Simulation summary

Q: What does HSE06 give for double perovskite Ca2GaTaO6?
A: The computed VBM–CBM gap is 6.1 eV.

Task: estimate the r2SCAN result for the point defect He(i) in Zr5Ge4 (space group R3).
Answer: He–host binding energy for a single guest atom -0.69 eV, excess volume of the cell with one added He atom over the pristine cell 2.7 Å^3 and net spin moment change of the simulation cell after inserting one helium atom 0.00 μ_B

Task: estimate the r2SCAN result for A15 Mo3Ga.
Answer: rigidity modulus 127 GPa and Young's modulus 326 GPa

Task: estimate the r2SCAN result for the (511) surface of Li10Mg3Zn7N10 (space group C222) (remark: may be polar).
Answer: E_surf 1.1 J m-2

Task: estimate the r2SCAN result for YScN2 (space group R-3m).
Answer: mean atomic volume 13 Å³ per atom

Q: What does r²SCAN+rVV10 give for RuMo2Te4 (space group P-1)?
A: The volumetric mass density is 7.57 g/cm^3, the energy above the convex hull of competing phases is -31 meV atom⁻¹ and the E_coh per atom is 4.46 eV per atom.

Q: What does r2SCAN give for Sr6Mn2TiGe3O18 (space group P-3m1)?
A: The volumetric mass density is 5.92 g/cm^3, the energy above the convex hull of competing phases is 47 meV atom⁻¹ and the E_coh per atom is 5.49 eV per atom.

Task: estimate the r2SCAN result for Mn8Ga2Al7Sn (space group Cmcm).
Answer: ΔH_f -0.2 eV per atom

Q: What does r2SCAN give for ScRe3Al8 (space group P6/mmm)?
A: The magnetic moment is 0.0 μB per atom.

Q: What does r2SCAN give for NiRu3Sb8 (space group P2/m)?
A: The rigidity modulus is 73 GPa and the Young's modulus is 181 GPa.

Task: estimate the r²SCAN+rVV10 result for Cs3C14 (space group P-3m1).
Answer: computed VBM–CBM gap 0.0 eV

Q: What does r²SCAN+rVV10 give for CaPbCdF6 (space group P4/nmm)?
A: The computed VBM–CBM gap is 3.2 eV.